DFT results

r2SCAN+SOC run on Sr3BiAs in Pmmn, electrons (remark: The undoped crystal's own electrons and holes change the coefficient by 10 μV/K or more up to 10¹⁸ per cm³ at 900 K, and the second set's often at heavier doping and lower temperature too. Those values hang on the gap, and on giving electrons and holes the same relaxation time. r2SCAN usually makes a gap too narrow. HSE06 gives these bands a gap of 0.89 eV) finished: peak relaxation-time-normalized power factor at 300 K with S at least 100 μV K⁻¹ in absolute value = 15 ×10¹⁰ W/(m K² s)
r2SCAN+SOC run on BiAlTeO6 in P-31c, electrons finished: peak relaxation-time-normalized power factor at 300 K with S at least 100 μV K⁻¹ in absolute value = 2.8 ×10¹⁰ W/(m K² s), peak relaxation-time-normalized power factor at 600 K with S at least 100 μV K⁻¹ in absolute value = 17 ×10¹⁰ W/(m K² s)
r2SCAN+SOC run on lithium closo-decaborate (Li2B10H10) in P6422, electrons finished: peak thermoelectric power factor per relaxation time at 300 K = 5.7 ×10¹⁰ W/(m K² s), peak thermoelectric power factor per relaxation time at 600 K = 5.9 ×10¹⁰ W/(m K² s), peak thermoelectric power factor per relaxation time at 900 K = 5.4 ×10¹⁰ W/(m K² s)
HSE06+SOC run on SrCaZr2O6 in Cmmm, holes finished: peak relaxation-time-normalized power factor at 300 K with S at least 100 μV K⁻¹ in absolute value = 17 ×10¹⁰ W/(m K² s)